First-principles data

PBE gives CrNbS4 (P-6m2, no. 187) (under biaxial strain of -0.5% in the (0001) plane) (remark: doubtful) a density of states within about 0.2 eV of the Fermi level of 0.459 states/eV per atom. PBE predicts that V2TaMoO8 (Cmmm, no. 65) ([100] axis strained uniaxially by -2.25%) has a net magnetic moment of 0.4 μB/atom. LDA predicts that As4SeO (Pc, no. 7) (pressurized to 1 GPa) has a theoretical band gap of 0.0 eV. PBE+D3(BJ) gives Li2Nb4O11 (C2/m, no. 12) (pressurized to 3 GPa) (remark: doubtful) a mean electron effective mass of 1.26 m_e.